Computed values

the bcc Mo(110) / L12 Al3Lu(111) junction, listed from the bottom up, matched at 18:4 surface cells, strained by up to 2.3%, close-packed rows parallel by r2SCAN + Landauer transport (remark: this method missed its lab check on sharp joins of pure metals; an idealized interface) => specific resistance 1.63 fΩ m², mean electron reflection probability (incident from the lower Mo) 71.7 %, mean electron reflection probability (incident from the upper Al3Lu) 38.3 %, Landauer conductance per area 0.3366 ×10¹⁵ S/m²
freestanding anatase (I41/amd) TiO2 (110) slab with 8 cation layers, bare by one-shot HSE06 on r2SCAN+rVV10 orbitals and geometries (remark: not checked against measurements; these methods wrongly put other TiO2 phases below rutile) => energy relative to the bulk rutile (P42/mnm) phase 384.0 meV per cation, energy of the crystal that it was cut from relative to the bulk rutile (P42/mnm) phase -90.5 meV per cation